Calculations on monoclinic C₁₀H₁₀F₆ClN₂P in C2/m (applied [100]–[010] shear of +3%) with r²SCAN+rVV10 (remark: doubtful) yield a directional harmonic mean hole mass ⟨1/m_h*⟩⁻¹ of 6.306 m0.

Calculations on rhombohedral LiScHf₂O₆ in R3 with DFT (r2SCAN) (remark: doubtful) yield a directional harmonic mean hole mass ⟨1/m_h*⟩⁻¹ of 3.414 m0.

With optB88-vdW, we obtain for YAgSSe in P21 (at 2 GPa) a directional harmonic mean hole mass ⟨1/m_h*⟩⁻¹ of 0.538 m0.

Calculations on monoclinic Ca₂HgO₂I₂ in C2/m with MGGAC yield a directional harmonic mean hole mass ⟨1/m_h*⟩⁻¹ of 0.940 m0.

With DFT-PBEsol, we obtain for orthorhombic NaO₂Cl in Cmcm a directional harmonic mean hole mass ⟨1/m_h*⟩⁻¹ of 2.051 m0, a Hill-averaged shear modulus G_H of 9.66 GPa, a VRH-averaged elastic modulus E of 25.26 GPa, a Poisson's ratio (Hill) of 0.308 and a longitudinal sound velocity v_l (polycrystalline) of 3.709 km/s.

With TASK, we obtain for tetragonal ordered Zr₀.₅Ti₀.₅O₂ in P4̄2₁m (uniaxial strain ∥ [001]: -1%) a directional harmonic mean hole mass ⟨1/m_h*⟩⁻¹ of 3.017 m0.

Calculations on KAlO2 in Pbca with DFT-PBEsol (remark: doubtful) yield a directional harmonic mean hole mass ⟨1/m_h*⟩⁻¹ of 3.687 m0.

Calculations on orthorhombic CdHgZn₃Se₅ in Imm2 with mBJ yield a directional harmonic mean hole mass ⟨1/m_h*⟩⁻¹ of 0.393 m0.

Calculations on monoclinic arsenic pentachloride (AsCl₅) in C2/m (pressure: 1.5 GPa) with r²SCAN+D3(BJ) (remark: doubtful) yield a directional harmonic mean hole mass ⟨1/m_h*⟩⁻¹ of 1.368 m0.

Calculations on beta-tungsten(VI) oxide in Pbcn (pressure: 4 GPa) with r²SCAN+SOC (remark: doubtful: the result may have an error that comes from the set-up or the analysis) yield a directional harmonic mean hole mass ⟨1/m_h*⟩⁻¹ of 1.805 m0.

Calculations on high-pressure clinoenstatite (magnesium metasilicate) (+2% equibiaxial strain in (100)) with WC (remark: doubtful) yield a directional harmonic mean hole mass ⟨1/m_h*⟩⁻¹ of 2.843 m0.

With DFT (LDA), we obtain for MgMoN2 in P63/mmc a directional harmonic mean hole mass ⟨1/m_h*⟩⁻¹ of 0.411 m0.

With DFT-PBEsol, we obtain for Cu3AgCd2Si2Se4Te4 in C2 (on the lattice of Cu3AgCd2Si2S4Te4) a directional harmonic mean hole mass ⟨1/m_h*⟩⁻¹ of 0.212 m0.

Calculations on trigonal AlSnO₃ in P3̄1m with DFT-PBEsol yield a directional harmonic mean hole mass ⟨1/m_h*⟩⁻¹ of 0.482 m0, a Hill-averaged shear modulus G_H of 46.38 GPa, a VRH-averaged elastic modulus E of 121.8 GPa, a C11 of 236.6 GPa and a C12 of 77.86 GPa.

With DFT (r2SCAN), we obtain for monoclinic Na₂ZnSiS₄ in Pc a directional harmonic mean hole mass ⟨1/m_h*⟩⁻¹ of 1.517 m0.

Calculations on trigonal LaPtSbO₆ in P3̄1c with DFT-PBEsol (remark: doubtful) yield a directional harmonic mean hole mass ⟨1/m_h*⟩⁻¹ of 2.670 m0.

Calculations on rhombohedral BiTlF₆ in R3̄ with DFT (r2SCAN) yield a directional harmonic mean hole mass ⟨1/m_h*⟩⁻¹ of 1.323 m0, a Hill-averaged shear modulus G_H of 10.48 GPa, a VRH-averaged elastic modulus E of 25.97 GPa, a C11 of 21.83 GPa and a C12 of 5.71 GPa.

Calculations on rhombohedral ZnPbSn₂O₆ in R3 with revTPSS yield a directional harmonic mean hole mass ⟨1/m_h*⟩⁻¹ of 1.709 m0.

With DFT-PBEsol, we obtain for rhombohedral BaGa₂GeO₆ in R3̄ (remark: doubtful) a directional harmonic mean hole mass ⟨1/m_h*⟩⁻¹ of 2.660 m0.

With MGGAC, we obtain for monoclinic Sr₂BiSbO₄BrCl in Pm a directional harmonic mean hole mass ⟨1/m_h*⟩⁻¹ of 1.548 m0.

With mBJ, we obtain for wolframite indium tantalate (-2% equibiaxial strain in (010)) a directional harmonic mean hole mass ⟨1/m_h*⟩⁻¹ of 2.432 m0.

Calculations on LaTaN2O in Fmmm (+3% uniaxial strain along [100], other dimensions held) with DFT (r2SCAN) yield a directional harmonic mean hole mass ⟨1/m_h*⟩⁻¹ of 2.186 m0, a total energy per atom referenced to zero strain of 13.24 meV atom⁻¹ and a stress along the uniaxial loading direction (positive for tension) of 10.69 GPa.

Calculations on monoclinic Mg₂TaN₃ in C2/c (+1.5% uniaxial deformation along [010], cell otherwise fixed) with mBEEF yield a directional harmonic mean hole mass ⟨1/m_h*⟩⁻¹ of 0.612 m0, a total energy per atom referenced to zero strain of 1.490 meV atom⁻¹ and a stress along the uniaxial loading direction (positive for tension) of 3.205 GPa.

Calculations on monoclinic C₁₀Br₈ in P2₁/c with r²SCAN+D3(BJ) yield a directional harmonic mean hole mass ⟨1/m_h*⟩⁻¹ of 1.782 m0.

Calculations on rhombohedral ZnInPTe in R3m with DFT (r2SCAN) yield a directional harmonic mean hole mass ⟨1/m_h*⟩⁻¹ of 0.194 m0.

Calculations on triclinic C₇H₁₀O₅ in P1 with DFT (r2SCAN) (remark: doubtful) yield a directional harmonic mean hole mass ⟨1/m_h*⟩⁻¹ of 6.993 m0.

Calculations on GaAl4P5 in I-4m2 (on the lattice of GaAl4As5) with mTASK yield a directional harmonic mean hole mass ⟨1/m_h*⟩⁻¹ of 0.362 m0.

With DFT-PBEsol, we obtain for tetragonal Cu₂HgTiS₄ in I4̄2m (uniaxial strain ∥ [100]: +0.75%) (remark: doubtful) a directional harmonic mean hole mass ⟨1/m_h*⟩⁻¹ of 0.832 m0.

With HSE03, we obtain for tetragonal manganese(II) sulfide (MnS) in I4̄m2 (remark: doubtful) a directional harmonic mean hole mass ⟨1/m_h*⟩⁻¹ of 0.933 m0.

With DFT (LDA), we obtain for tetragonal InGa₂AlSb₄ in I4̄ a directional harmonic mean hole mass ⟨1/m_h*⟩⁻¹ of 0.062 m0.

Calculations on hexagonal KSrGeO₃F in P6̄m2 with DFT-PBEsol (remark: doubtful) yield a directional harmonic mean hole mass ⟨1/m_h*⟩⁻¹ of 1.508 m0.

Calculations on monoclinic Au₂C₂N₂SeS in Pm with HLE16 (remark: doubtful) yield a directional harmonic mean hole mass ⟨1/m_h*⟩⁻¹ of 1.430 m0.